Calculated properties

* omeiite (OsAs2) in Pnnm, No. 58: HSE06 calculated minimum direct energy gap 1.63 eV, density ρ 11.22 g/cm3, E_compound − E_competing phases -231 meV/atom [measured: density = 11.21 g/cm³ (omeiite)]
* La2CaH8 in Immm, No. 71: HSE06 calculated minimum direct energy gap 2.84 eV
* Cu(CO3)(OH) in P63/m: HSE06 calculated minimum direct energy gap 1.58 eV
* cubic antiperovskite Sr3PN: HSE06 calculated minimum direct energy gap 1.33 eV
* α'-Sr2SiO4 in Pnma, No. 62: HSE06 calculated minimum direct energy gap 6.24 eV, calculated band-gap energy (incl. SOC) 6.24 eV
* CoAl3O6 in R3: HSE06 calculated minimum direct energy gap 4.82 eV
* Li3CuB3O7 in P-1: HSE06 calculated minimum direct energy gap 4.54 eV
* PdCs2H6 in Fm-3m, No. 225: HSE06 calculated minimum direct energy gap 4.39 eV
* CdCu2SiTe2S2 in C2, No. 5: HSE06 calculated minimum direct energy gap 1.66 eV, calculated band-gap energy (incl. SOC) 1.59 eV
* K2HgGeTe4 in I-42m: HSE06 calculated minimum direct energy gap 1.07 eV
* half-Heusler LiCdP in F-43m: HSE06 calculated minimum direct energy gap 1.41 eV [measured: band gap = 1.3 eV (half-Heusler)]
* Al3AgAs2Se2 in P-4m2, No. 115: HSE06 calculated minimum direct energy gap 2.07 eV